crystal & symmetry & case & method & maximum first-shell bond length around scandium [Å] & out-of-plane strain normal to (001) [%] \\
\hline
ScTaO$_{4}$ & Cmmm, orthorhombic & under biaxial strain of +0.8% in the (001) plane & DFT-PBEsol & 2.164 & -0.454 \\